DFT results

CoCu2Ni3 [P2/m] by HSE06 → density of states within about 0.2 eV of the Fermi level 0.296 states/eV per atom, spin polarisation near the Fermi level -21.91 %, largest spin moment on one atom 2.270 μB